Calculated properties

PBEsol run on Mn₃Pd₃Pt₂Ni₂ [P4mm, no. 99] finished: formation energy = 0.0 eV/atom
PBEsol run on Ir2CoAl2 [I4/mmm] finished: formation energy = -0.3 eV/atom
r²SCAN run on Cd₂Mg₂Se₃Te [P3m1, no. 156] finished: formation energy = -1.0 eV/atom
LAK run on In₃BiO₇ [Cmcm, no. 63] (remark: doubtful: it includes the strain energy of another functional's geometry) finished: formation energy = -1.6 eV/atom